According to TASK on r2SCAN geometries, the coherent twin boundary on (111) in InP (F-43m) (a rotation twin, under 3% tensile strain along the plane's normal, counting the work against that constant stress, repeated every 35 Å) (remark: not checked against measurements; a shift away from the gap comes only from the repetition) has a theoretical decrease in band gap of -0.005 eV, a ΔEv relative to the perfect crystal of 0.004 eV and a conduction band offset relative to the perfect crystal (positive upward) of 0.008 eV.
According to TASK on r2SCAN geometries, the twin-like I3 (T2) stacking fault on (0001) planes in AlN (P63mc, No. 186) (repeated every 50 Å) (remark: not checked against measurements) has a theoretical decrease in band gap of 0.387 eV, a ΔEv relative to the perfect crystal of 0.063 eV and a conduction band offset relative to the perfect crystal (positive upward) of -0.324 eV.
At the HSE06 on r2SCAN geometries level, the prismatic SF lying in the (11-20) plane of ZnS (P63mc, No. 186) (with a shift of 1/2[1-101], repeated every 31 Å) (remark: not checked against measurements; a shift away from the gap comes only from the repetition) shows a theoretical decrease in band gap of 0.054 eV, a ΔEv relative to the perfect crystal of 0.059 eV and a conduction band offset relative to the perfect crystal (positive upward) of 0.005 eV.
At the r2SCAN level, the antiphase boundary with (110) as its boundary plane in GaP (F-43m, No. 216) (after sliding sideways from the ideal structure, repeated every 29 Å) (remark: not checked against measurements) shows a theoretical decrease in band gap of 0.512 eV, a ΔEv relative to the perfect crystal of 0.409 eV and a conduction band offset relative to the perfect crystal (positive upward) of -0.103 eV.
According to HSE06 on r2SCAN geometries, the (10-10) inversion domain boundary with the IDB* structure in BeO (P63mc, No. 186) (under 2% compressive biaxial strain in the plane, repeated every 30 Å) (remark: not checked against measurements) has a theoretical decrease in band gap of 0.050 eV, a ΔEv relative to the perfect crystal of 0.035 eV, a conduction band offset relative to the perfect crystal (positive upward) of -0.015 eV and a theoretical band gap of the perfect crystal of 9.854 eV.
According to HSE06 on r2SCAN geometries, the I3 (T2) stacking fault on (0001) in GaN (P63mc) (repeated every 52 Å) (remark: may be wrong, to judge by measurements) has a theoretical decrease in band gap of 0.069 eV, a ΔEv relative to the perfect crystal of 0.035 eV and a conduction band offset relative to the perfect crystal (positive upward) of -0.034 eV.
According to r2SCAN, the quadruple Shockley stacking fault (4,4) on (0001) in SiC (P63mc) (4H polytype, Zhdanov numbers counted towards the Si face, repeated every 60 Å) (remark: not checked against measurements) has a theoretical decrease in band gap of 0.499 eV, a ΔEv relative to the perfect crystal of 0.039 eV and a conduction band offset relative to the perfect crystal (positive upward) of -0.459 eV.
At the HSE06 on r2SCAN geometries level, the (10-10) inversion domain boundary with the IDB* structure in CdS (P63mc, No. 186) (under 3% tensile strain along the plane's normal, counting the work against that constant stress, repeated every 30 Å) (remark: not checked against measurements; a shift away from the gap comes only from the repetition) shows a theoretical decrease in band gap of -0.008 eV, a ΔEv relative to the perfect crystal of 0.006 eV and a conduction band offset relative to the perfect crystal (positive upward) of 0.014 eV.